Formula	Space group	System	experiment	Functional	Remark	Result
cubic calcium metasilicate perovskite	-	Fe substituting for Si (Fe_Si), 1 in 8	-	PBEsol+U+SOC	doubtful: the moment doesn't fit the electron count, so bands are partly filled on this k-mesh	net spin moment of the cell 5.275 μB; largest spin moment on one atom 4.325 μB; largest orbital moment on one atom, in size 0.011 μB
gold tin antimonide AuSn4Sb2	C2/m	(100) face, 11.9 Å film	-	v2-sregTM	-	work function 4.1 eV
Mg-Ti-Au-Ag compound MgTiAuAg	F-43m	(110) face, 6.8 Å film	-	GAM	-	work function 3.9 eV
In3GaAs3P	P4/mmm	-	-	MS1	-	density of states within about 0.4 eV of the Fermi level 0.490 states/eV per atom
W2BC2	Imm2	-	-	vdW-DF2	-	density of states within about 0.4 eV of the Fermi level 0.440 states/eV per atom
yttrium copper silicide YCuSi	P63/mmc	-	-	DFT (r2SCAN)	-	density of states within about 0.4 eV of the Fermi level 0.415 states/eV per atom
potassium hexachloroniobate(IV) (K2NbCl6)	P-3m1	-	-	HISS+SOC	-	theoretical band gap 0.0 eV
rubidium potassium magnesium antimonide RbKMg2Sb2	P4mm	-	-	PET-OMAD-S (machine-learned potential)	-	volume 32 Å³/atom
TaSi2C3 (110)	Cmc21	4.9 Å film	-	r²SCAN+SOC	-	work function 3.4 eV
Hf-Fe-Pd-Al compound HfFePdAl	I-4m2	neutral antisite Al on the Pd sublattice (Al_Pd), 32-atom cell, from the pure elements	-	DFT-PBEsol	-	formation energy 1.1 eV
TbAl3B4O12	R32	-	-	DFT-PBEsol	-	largest spin moment on one atom 5.814 μB
Zr2Cu2GeSiP2	P-4m2	W substituting for Zr, 1 in 8	-	DFT-PBEsol	-	density of states within about 0.4 eV of the Fermi level 0.293 states/eV per atom
Hf4Mn2Ir4NiPtAl4	I-42m	-	-	SevenNet-0 (machine-learned potential)	-	bulk modulus 164 GPa
Mn-Al compound Mn5Al	Cmmm	neutral missing Mn atom (v_Mn) (site 1 of 3), 36-atom cell, Mn-rich	-	DFT-PBEsol	-	formation energy 1.8 eV
ruthenium nickel boride Ru2NiB2	P4/mbm	neutral missing Ru atom (v_Ru), 40-atom cell	-	hybrid DFT (HSE06)	-	density of states within about 0.4 eV of the Fermi level 0.407 states/eV per atom
ZnSe	P42/mnm	-	ZnSe (F-43m): band gap = 2.8 eV (bulk)	DFT-PBEsol	-	theoretical widest gap near the Fermi level 1.387 eV; theoretical gap between filled and empty levels 1.387 eV